{"formula": "aqueous conversion of [Cu(C2H4NO2)2]⁻ (distorted T-shaped, singlet, ligand bound by 2 amine N and 1 carboxyl O) to [Cu(C2H4NO2)2]⁻ (seesaw, singlet, ligand bound by 2 amine N and 2 carboxyl O)", "case": "ligand, in any protonation state: glycinate", "xc": "ωB97M-V/SMD//B3LYP-D4 with no outer waters", "remark": "not checked against measurements", "standard Gibbs energy change at 25 °C [kJ mol⁻¹]": -1.9}
{"formula": "isolated neutral Li–Ga atom pair", "case": "lowest state found, head-on (180° c.m. scattering), c.m. energies", "xc": "scalar-relativistic Hartree-Fock", "remark": "not checked against measurements", "turning-point distance for a collision energy of 1 eV [angstrom]": 1.903, "turning-point distance for a collision energy of 3 eV [angstrom]": 1.587, "turning-point distance for a collision energy of 10 eV [angstrom]": 1.211, "turning-point distance for a collision energy of 30 eV [angstrom]": 0.907, "turning-point distance for a collision energy of 100 eV [angstrom]": 0.649, "turning-point distance for a collision energy of 300 eV [angstrom]": 0.4417}
{"formula": "one Mn atom on free-standing monolayer 1H-WS2 with one S vacancy in the upper face", "case": "where it lands from above, in a periodic sheet of 80 atoms", "xc": "HSE06+rVV10 on r²SCAN+rVV10 geometries", "HOMO level, with the atom-side vacuum level as zero [eV]": -5.72, "LUMO energy referenced to vacuum at the atom-bearing face [eV]": -3.93}
{"formula": "GaN (wurtzite), Li content 12.5% and Si content 25% of cation sites", "case": "fully relaxed, single Ga30Si12Li6N48 SQS", "xc": "r²SCAN+rVV10", "effective coordination number around N": 3.6, "average bond distance of N to its bonded neighbors [angstrom]": 1.876}
{"formula": "bare a-InGaZnO4", "case": "B atom (bonded to 3 Cl, and to O of the surface) of intact adsorbed BCl3, surface coverage 0.86 nm⁻²", "xc": "r²SCAN ΔSCF on r²SCAN+rVV10 geometries", "remark": "not checked against measurements; one small patch, and a learned potential made the glass; partly dissociated, with a bond stretched by over 18%; at best metastable, as a reacted form is lower", "boron 1s core-electron binding energy shift (ΔCEBE) from B bonded to 3 Cl in gaseous BCl3 [eV]": -1.02, "B 1s CLS in the initial-state approximation, relative to B bonded to 3 Cl in an isolated BCl3 molecule [eV]": 0.33, "final-state term of ΔBE(B 1s) vs. gas-phase BCl3 (reference B bonded to 3 Cl) [eV]": -1.35}
{"formula": "gas-phase ion-pair formation e⁻ + ZrCp2Cl → ZrCpCl⁺ + Cp⁻ + e⁻", "xc": "B2GP-PLYP-D3(BJ)//ωB97X-D3(BJ)", "remark": "not checked against measurements", "reaction threshold energy from thermochemistry at 0 K [eV]": 9.17}
{"formula": "gaseous MoO2(OH)2", "case": "name: dihydroxodioxomolybdenum", "xc": "binary-encounter-Bethe (BEB) theory on Hartree-Fock orbitals with an ωB97M-V threshold", "remark": "not checked against measurements; Hartree-Fock's electronic state may differ from DFT's", "electron collisional ionisation rate coefficient in a Maxwellian plasma with kT_e = 2 eV [m³/s]": 5.9e-17, "electron collisional ionisation rate coefficient in a Maxwellian plasma with kT_e = 3 eV [m³/s]": 7.3e-16, "electron collisional ionisation rate coefficient in a Maxwellian plasma with kT_e = 5 eV [m³/s]": 6.8e-15, "electron collisional ionisation rate coefficient in a Maxwellian plasma with kT_e = 10 eV [m³/s]": 4.6e-14}
{"formula": "α-quartz SiO2", "sg": "No. 154", "case": "Cr on the Si site, charge -1, spin 3/2, about C2 symmetry, nucleus: O with 2 Si at 1.60 to 1.63 Å, 3.62 Å from the atom with the most spin, mean of 2 alike", "xc": "PBEsol on HSE06 geometries", "¹⁷O isotropic hyperfine coupling constant [MHz]": -1.27, "electron–nuclear dipolar coupling constant T for ¹⁷O (A∥ = A_iso + 2T) [MHz]": -0.24, "¹⁷O nuclear quadrupole coupling e²Qq/h [MHz]": -5.32, "∫(ρ↑ − ρ↓) dV over the atom's Voronoi cell [electrons]": 0.002}
{"formula": "(100)-oriented Si substrate (2×1, every dimer atom bonded to one H) relative to an amorphous SiO2 substrate (4.1 OH/nm²)", "case": "initial uptake of HfCl4 after the inhibitor (dimethylamino)trimethylsilane (100 Pa; a layer with a one-molecule gap in each cell wherever it stays), at 10 Pa precursor", "xc": "transition-state theory on HSE06-D3(BJ)//r²SCAN+rVV10 (no better than guessing on published processes)", "remark": "r2SCAN+rVV10 missed its lab check on sticking probabilities; first steps on ideal surfaces, not a film's selectivity; one patch of a glass that a learned potential made; the limits are for a further step that takes 1 s or no time; the slab has a lower form; this approach missed its lab check on selectivity; uptake on SiO2 may be too high", "lower bound on log10 of the ratio of the uptake rate on H-terminated Si to that on SiO2 at 150 °C": -15.4, "lower bound on log10 of the ratio of the uptake rate on H-terminated Si to that on SiO2 at 250 °C": -12.5, "upper limit on the base-10 logarithm of the ratio of precursor uptake rates on hydrogen-passivated silicon versus SiO2 at 150 °C": -9.7, "upper limit on the base-10 logarithm of the ratio of precursor uptake rates on hydrogen-passivated silicon versus SiO2 at 250 °C": -7.9}
{"formula": "gas-phase reaction Mo(NtBu)2(NH2)2 → Mo(NtBu)2(NH2) + NH2", "xc": "a collision-limit estimate on PBE0-D3(BJ)", "remark": "not checked against measurements", "log10 k∞ (s⁻¹), upper bound, 200 °C": -19.6, "log10 k∞ (s⁻¹), upper bound, 300 °C": -12.9, "log10 k∞ (s⁻¹), upper bound, 400 °C": -8.3}
{"formula": "diamond cubic Si", "case": "Zn–Ga complex (Zn_Si–Ga_Si), lowest-energy structure taken separately for each charge", "xc": "r2SCAN", "(-/0) CTL above the VBM [eV]": 0.11, "pressure coefficient of the (0/-1) charge transition level with respect to the valence band edge [meV/GPa]": -2, "pressure coefficient of EC − ε(0/-1) [meV/GPa]": -16}
{"formula": "aqueous conversion of [Cd(OH)2(H2O)3] (distorted square pyramidal, singlet) to [Cd(OH)2(H2O)2] (seesaw, singlet)", "case": "stoichiometry completed with H₂O(l)", "xc": "LC-ωPBE-D3(BJ)/SMD//B3LYP-D4 with no outer waters", "remark": "not checked against measurements", "standard Gibbs energy change at 25 °C [kJ mol⁻¹]": -6.3}
{"formula": "polar orthorhombic (Pca21) HfO2 with Si on 6.25% of the cation sites and Ce on 6.25% of the cation sites", "case": "stress-free, one Hf28Si2Ce2O64 SQS, monodomain, 1 = long axis, 3 = polarization direction with fluorite as the nonpolar reference", "xc": "r²SCAN+rVV10", "e33 (clamped-ion) [C/m²]": 0.53, "e33 − e33^(0), with e33^(0) the clamped-ion term [C/m²]": -2.60, "clamped-ion elastic modulus C33 [GPa]": 451}
{"formula": "Al interstitial in a-MgSiO3", "case": "+3 charge state, average over supercells", "xc": "HSE06 on r²SCAN geometries", "remark": "not checked against measurements; a learned potential made the glass; a lower path may be missing", "diffusion barrier for 10 Å of travel starting at the global-minimum site [eV]": 4.09}
{"formula": "amorphous Al2O3 bearing 7.2 fluorine atoms per square nanometer", "case": "C atom (bonded to H, O and 2 C) of intact adsorbed iPrOH, surface coverage 0.90 nm⁻²", "xc": "HSE06 ΔSCF on r²SCAN+rVV10 geometries", "remark": "its lab check passed, but had no case like this; one small patch, and a learned potential made the glass; the surface is metastable, as it has a lower form", "EB(C 1s) (adsorbate-free surface E_vac = 0, calibrated to one experimental line) [eV]": 293.56}
{"formula": "gaseous InBr3(py)", "case": "name: tribromo(pyridine)indium", "xc": "PBE0-D3(BJ)//ωB97X-D3(BJ)", "remark": "not checked against measurements", "VIE [eV]": 9.39, "adiabatic IE [eV]": 8.86, "vertical first electron affinity [eV]": 0.88, "adiabatic electron affinity [eV]": 1.40, "vertical detachment energy of the anion [eV]": 1.75}
{"formula": "gaseous TiMeCl2⁻", "case": "triplet, anion of: dichloro(methyl)titanium", "xc": "ωB97X-D3(BJ)", "lowest Hirshfeld spin population among the chlorine atoms": 0.02, "maximum Hirshfeld net spin (α − β) at any one chlorine centre": 0.05}
{"formula": "HF2⁻-induced Ge–O bond breaking in the oxidized-SiGe model compound GeF3-OSiH3 in water", "case": "1 M etchant, 3 more waters treated explicitly, associative channel", "xc": "LC-ωPBE-D3(BJ)/SMD//B3LYP-D4", "remark": "this method missed its lab check; no saddle was found, so a constrained structure stands in for it; in ωB97M-V/SMD it lies below a neighboring minimum, so is no barrier from that side", "relative Gibbs energy of TS1 (Ge-F formation, 25 °C, separated reactants taken as zero) [kJ mol⁻¹]": 31.6}
{"formula": "isolated neutral Ba–Hf atom pair", "case": "lowest-energy electronic solution found", "xc": "scalar-relativistic r²SCAN", "HOMO energy at 2.6 Å [eV]": -2.61}
{"formula": "interstitial H atom in the vicinity of the a-ZrO2/a-SiO2 interface", "case": "depth of 1.3 Å in amorphous SiO2 from interface 1, 1 O neighbor(s) in charge state +1, 1 Si neighbor(s) in charge state -1", "xc": "TASK", "remark": "one site in one model; one charge is only metastable; the H stays a proton, with its electrons on the stack's own atoms; the same calculation in HSE06 missed its lab check", "(+1/0) charge transition level above the a-ZrO2 VBM [eV]": 5.12}
{"formula": "gas-phase reaction [Pb(OH)2]2 → 2 Pb(OH)2", "xc": "a collision-limit estimate on r²SCAN-D4//PBE0-D3(BJ)", "remark": "not checked against measurements", "log10 k∞ (s⁻¹), upper bound, 200 °C": 0.2, "log10 k∞ (s⁻¹), upper bound, 300 °C": 3.4, "log10 k∞ (s⁻¹), upper bound, 400 °C": 5.7}
{"formula": "Ru2Si", "sg": "No. 62", "case": "0.2 at.% Si-rich", "xc": "PBEsol + dilute-defect thermodynamics", "remark": "the same calculation in r2SCAN missed its lab check on diffusion in compounds; a lower path may exist", "effective activation energy for diffusion along c via the Ru antisite-vacancy pair at 300 °C (formation + migration) [eV]": 8.90, "effective activation energy for diffusion along c via the Si antisite-vacancy pair at 300 °C (formation + migration) [eV]": 2.69, "Q_eff for c-axis diffusion via divacancies at 300 °C, E_f + Em [eV]": 6.17, "apparent activation energy for diffusion parallel to c by the Si interstitial mechanism at 300 °C, formation and migration energies combined [eV]": 3.34}
{"formula": "gas-phase protolysis MnCp2 + N2H4 → Mn(NH2NH)Cp + CpH", "xc": "ωB97M-V//ωB97X-D3(BJ)", "Eckart transmission coefficient for the highest-energy transition state at 100 °C": 1, "Eckart transmission coefficient for the highest-energy transition state at 200 °C": 1, "Eckart transmission coefficient for the highest-energy transition state at 300 °C": 1, "Eckart transmission coefficient for the highest-energy transition state at 400 °C": 1}
{"formula": "ZnEt2 adsorbed on bare monoclinic HfO2(001)", "case": "adsorbed as the whole molecule, 0.95 per square nanometre", "xc": "r²SCAN+rVV10", "remark": "the surface is metastable, as it has a lower form", "net Bader charge of the adsorbate [e]": 0.06, "VL shift upon adsorption [eV]": -0.74}